Calculated properties

| Crystal | Symmetry | Case | Method | Result |
|---|---|---|---|---|
| Cd6SSeTe4 | P3m1 | - | PBE0 | theoretical electronic band gap 1.68 eV |
| rhombohedral In₂Al₅P₅Sb₂ | R3m, #160 | - | PBEsol | volume per atom 24.2 Å^3/atom |
| tetragonal Cd₄Cu₃ | I4/mmm, #139 | - | PET-MAD-S 1.6 (machine-learned potential) | E_form 0.03 eV per atom |
| α-SrSiO₃ | C2/c, #15 | +2.4% axial strain in the [010] direction | PBEsol | theoretical smallest valence-to-conduction band gap at the same k-point 4.647 eV |